HSE06 on r²SCAN geometries run on underdense amorphous InGaZnO4 of density 5.53 g/cm³, Zn atom (bonded to 5 O; 3.31 Å from the defect) at an O vacancy holding one H (charge +1; as H on metal; the missing O was bonded to 3 In and 1 Zn; nearest metals In at 1.8 Å, In at 2.5 Å, In at 2.8 Å, In at 2.9 Å and Zn at 3.0 Å) (remark: such values missed their lab check; a learned potential made the glass) finished: ⁶⁷Zn C_Q = 20.8 MHz